Computed values

Q: What does DFT (PBEsol) give for LuMn₂₆Co₂₇ (space group Pm3̄m, No. 221)?
A: The magnetic moment per atom is 1.93 μ_B/atom.

Q: What does r2SCAN meta-GGA give for Sr₄Ti₃GeO₁₂ (space group P4/mnc, No. 128)?
A: The magnetic moment per atom is 0.00 μ_B/atom.